Calculated properties

Task: estimate the r2SCAN on r2SCAN+rVV10 geometries result for an unsupported (111) nanosheet comprising 5 cationic layers of orthorhombic Pca21-Hf0.5Zr0.5O2 (P ∥ c, alternating Hf/Zr planes, 5 H2O(ads)/45 Å² on each face) (remark: not checked against measurements; includes the effect of the field from its faces' net charge).
Answer: excess energy per surface area (mean of both faces, relative to the crystal and free H2O at 0 K) -0.437 J/m² and energy relative to the bulk monoclinic (P21/c) phase and free H2O at 0 K -69.3 meV per cation

Task: estimate the rev-vdW-DF2 result for a bilayer of WSSe (S-W-Se from the bottom) on MoSSe (Se-Mo-S from the bottom) in AbA BcB stacking (sites lettered from the bottom, anions in capitals, strained to a common lattice) (remark: not checked against measurements).
Answer: electrostatic potential step (vacuum above minus below) -55.7 mV, interlayer shear mode of rigid layers 18.4 cm-1 and interlayer breathing mode of rigid layers 30.9 cm-1

Task: estimate the optB86b-vdW on r2SCAN geometries result for Na migration by the interstitial mechanism in WSi2 [I4/mmm] (remark: not checked against measurements).
Answer: migration barrier (within the (001) plane) 2.13 eV and upper bound on the migration barrier (in all three dimensions) 3.36 eV

Q: What does GGA-PBEsol give for GaN in the NaCl (B1) structure containing 8.33% antimony on the metal sites (zero pressure, one Ga44Sb4N48 SQS) (remark: the same calculation in r2SCAN+rVV10 missed its lab check; a structure has almost no gap, so the k-mesh may be too coarse)?
A: The energy relative to the wurtzite phase is 752.0 meV per formula unit.

Q: What does LAK on r2SCAN geometries give for an O atom (bonded to 3 In; 3.98 Å from the defect) at an O vacancy holding one H (charge -1; as H on metal; the missing O was bonded to 3 In; nearest metals In at 2.1 Å, In at 2.2 Å, In at 2.3 Å, In at 2.6 Å and In at 3.6 Å) in amorphous In-Ga-Zn oxide (In:Ga:Zn = 10:1:1) (remark: such values missed their lab check; a learned potential made the glass; it may ionize in a larger cell; metals trap two of the electrons, and in HSE06 such forms are almost never as stable as charge +1)?
A: The quadrupole coupling C_Q of ¹⁷O is 4.60 MHz.

Task: estimate the HSE06 ΔSCF on r2SCAN geometries result for an In atom (with a share of the trapped electrons; neighbours O at 2.08, 2.12, 2.25 and 2.31 Å; nearest metal In at 2.93 Å; 2.76 Å from the defect) at interstitial H (charge -1; as a hydroxyl; nearest metals Zn at 2.4 Å, Ga at 2.5 Å, Ga at 2.6 Å, In at 2.8 Å and Ga at 2.8 Å) in amorphous InGaZnO_x (In/Ga/Zn molar ratio 2/1/2) (remark: not checked against measurements; a learned potential made the glass; the structure isn't a minimum in HSE06; it may ionize in a larger cell; metals trap two of the electrons, and in HSE06 such forms are almost never as stable as charge +1; includes a lasting rearrangement of the glass; without the cell's charged background, about 0.2 eV higher per unit of positive charge).
Answer: core-level In 3d binding-energy shift (relative to its element's mean in the defect-free film) -0.45 eV

Q: What does r²SCAN give for a freestanding 0.38-nm-thick (110)-oriented thin film of NiSi2 (nickel disilicide) [Fm-3m, cubic] (2-layer slab)?
A: The relaxed interlayer spacing (layers 1 and 2 from the top) is 1.861 Å.

Task: estimate the HSE06 on r2SCAN geometries result for an O atom (bonded to 4 Zn; 3.98 Å from the defect) at an O vacancy (charge +2; the missing O was bonded to 1 In and 4 Zn; nearest metals Zn at 2.0 Å, Zn at 2.0 Å, In at 2.3 Å, Zn at 2.8 Å and Zn at 2.9 Å) in amorphous InZnO_x (In/Zn = 1/3) (remark: such values missed their lab check; a learned potential made the glass).
Answer: quadrupole coupling C_Q of ¹⁷O -3.86 MHz